* Ba$_3$Sb$_2$P in #189: r2SCAN refractive index n$_⊥$ for polarisation normal to c 2.588, n$_c$ 3.386
* MgCdZn$_2$Te$_4$ in #121: r2SCAN refractive index n$_⊥$ for polarisation normal to c 2.630, n$_c$ 2.624
* Ba$_5$OS$_4$ in #79: r²SCAN and r²SCAN+rVV10 refractive index n$_⊥$ for polarisation normal to c 2.088, n$_c$ 2.094
* Rb2SnO2 in P212121: r2SCAN index of refraction for a-polarized light 1.887, n (E ∥ b) 1.895, n$_c$ 1.862
* AgCu$_2$NbSe$_4$ in #111: r2SCAN refractive index n$_⊥$ for polarisation normal to c 2.614, n$_c$ 2.469
* SrAu$_2$SiSe$_4$ in #23: r2SCAN index of refraction for a-polarized light 2.803, n (E ∥ b) 2.432, n$_c$ 2.627
* Hg2SnSiP4 in I-4: r2SCAN refractive index n$_⊥$ for polarisation normal to c 3.646, n$_c$ 3.609
* AgBiMo$_2$O$_8$ in #119: r2SCAN refractive index n$_⊥$ for polarisation normal to c 2.059, n$_c$ 2.255